First-principles data

Calculations on the (10-10) face of Nb4W3Mo2 in P-3m1 (t_film = 15.6 Å) with r2SCAN yield a density of states within about 0.2 eV of the Fermi level of 0.736 states/eV per atom.
Calculations on a two-dimensional structure of Nb3S4 in P-3m1 (2-layer) with r2SCAN+D3(BJ)-ATM+SOC yield a density of states within about 0.2 eV of the Fermi level of 0.275 states/eV per atom.
Calculations on Au2Sn3 in R-3c with r2SCAN-L yield a density of states within about 0.2 eV of the Fermi level of 0.443 states/eV per atom.
Calculations on a slab model of the (110) surface of Zr2NbAg (~7 Å thick, outermost Ag replaced by Li) with PBEsol yield a density of states within about 0.2 eV of the Fermi level of 1.372 states/eV per atom.
With PBEsol, we obtain for the (100) surface of Ni4Cu3Zn in I4/mmm (9.9 Å film) (remark: doubtful) a density of states within about 0.2 eV of the Fermi level of 1.418 states/eV per atom.
Calculations on the (10-10) face of Mg2Ga in P-62m (t_film = 6.7 Å) with v2-sregTM (remark: doubtful) yield a density of states within about 0.2 eV of the Fermi level of 0.306 states/eV per atom.
With LDA, we obtain for the (110) surface of BaMg in P4/mmm (12.2 Å film) a density of states within about 0.2 eV of the Fermi level of 0.860 states/eV per atom.
Calculations on ZrPtPd2 in Cmcm with SOGGA yield a density of states within about 0.2 eV of the Fermi level of 0.276 states/eV per atom.